{"compound": "InNb₅", "space_group": "P6̄2m", "system": "using the Zr₅In cell parameters", "method": "GGA-PBEsol", "electronic density of states near the Fermi level (within about 0.2 eV) [states/eV per atom]": 1.483, "orientationally averaged unscreened plasma frequency [eV]": 3.225, "ħω_p,ab [eV]": 3.218, "intraband plasma frequency ωp (E ∥ c) [eV]": 3.239, "direction-averaged resistivity scaling figure of merit (ρ0λ) [10⁻¹⁶ Ω m²]": 11.91, "ρλ figure of merit for basal-plane transport [10⁻¹⁶ Ω m²]": 12.23}
{"compound": "InCu₃Zr₄", "space_group": "P4/mmm", "method": "GGA-PBEsol", "volume [Å3/atom]": 18}